1. NaV2O2F5 (I4/mmm, #139): r2SCAN+rVV10 magnetic moment 0.00 μ_B/atom
2. MnCrSe2 (manganese chromium selenide) (C2/m, #12): DFT-r2SCAN magnetic moment 0.00 μ_B/atom
3. Nb4MoC5 (niobium molybdenum carbide) (I4/m, #87): DFT-PBE magnetic moment 0.00 μ_B/atom
4. Na3LiCl4 (sodium lithium chloride) (Pm-3m, #221): DFT-r2SCAN magnetic moment 0.00 μ_B/atom
5. GdAg2Hg4 intermetallic (I4/mmm, #139): DFT-r2SCAN magnetic moment 0.00 μ_B/atom
6. Ac2HfTiO6 (actinium hafnium titanium oxide) (P21/c, #14): DFT-r2SCAN magnetic moment 0.00 μ_B/atom
7. Fe3(HPO4)(H2PO4)(OH)6 (Cm, #8): r2SCAN+U+rVV10 magnetic moment 0.00 μ_B/atom
8. SrCl2·2H2O (C2/c, #15): r2SCAN+D3 magnetic moment 0.00 μ_B/atom
9. SrNi2P4 (strontium nickel phosphide) (I4/mmm, #139): DFT-r2SCAN magnetic moment 0.00 μ_B/atom
10. BaSrTc2O6 (P63/mmc): DFT-HSE06 magnetic moment 0.00 μ_B/atom
11. CaZnGe (calcium zinc germanide) (P-6m2, #187): DFT-r2SCAN magnetic moment 0.00 μ_B/atom
12. ZrNbV4 intermetallic (F-43m, #216): DFT-PBE magnetic moment 0.00 μ_B/atom
13. K2LiCuH6 (potassium lithium copper hydride) (Fm-3m, #225): DFT-r2SCAN magnetic moment 0.00 μ_B/atom
14. Ba2HOCl (Cmme, #67): r2SCAN+rVV10 magnetic moment 0.00 μ_B/atom
15. NaCaBiO3 (sodium calcium bismuth oxide) (P31, #144): r2SCAN+rVV10 magnetic moment 0.00 μ_B/atom
16. Fe3Co4Ga intermetallic (Im-3m, #229): DFT-PBE magnetic moment 1.79 μ_B/atom
17. TlW2O5N (Ima2, #46): DFT-r2SCAN magnetic moment 0.00 μ_B/atom
18. CoBeB (P-62m): DFT-r2SCAN magnetic moment 0.00 μ_B/atom
19. Zn7In11Sn7P25 (zinc indium tin phosphide) (P1, #1): DFT-r2SCAN magnetic moment 0.00 μ_B/atom
20. Mn6Cr2O9 (R-3): r2SCAN+U magnetic moment 0.00 μ_B/atom
21. FeNiB2 (iron nickel boride) (Amm2, #38): DFT-r2SCAN magnetic moment 0.00 μ_B/atom
22. hexagonal perovskite barium nickel trioxide: DFT-PBE magnetic moment 0.00 μ_B/atom
23. Zn3Se3·8H2O (Imm2, #44): r2SCAN+rVV10 magnetic moment 0.00 μ_B/atom
24. TlPt2O3 (thallium platinum oxide) (R-3m, #166): r2SCAN+rVV10 magnetic moment 0.00 μ_B/atom
25. Li3(BF4)F2 (P-3m1, #164): DFT-r2SCAN magnetic moment 0.00 μ_B/atom
26. Th3Ru2PtAl3 (P-62m): DFT-r2SCAN magnetic moment 0.00 μ_B/atom
27. Na4MnH6 (sodium manganese hydride) (Im-3m, #229): DFT-r2SCAN magnetic moment 0.00 μ_B/atom
28. Sc2Ni3Si (scandium nickel silicide) (P63/mmc, #194): DFT-PBE magnetic moment 0.00 μ_B/atom
29. RbAgLa2Se4 (rubidium silver lanthanum selenide) (R-3m, #166): r2SCAN+rVV10 magnetic moment 0.00 μ_B/atom
30. potassium hexachlorohafnate(IV) (P-31m, #162): HSEsol magnetic moment 0.00 μ_B/atom
31. ScZn3P3 (R3m): r2SCAN+rVV10 magnetic moment 0.00 μ_B/atom
32. Y3Au3Ga8 intermetallic (Immm, #71): DFT-r2SCAN magnetic moment 0.00 μ_B/atom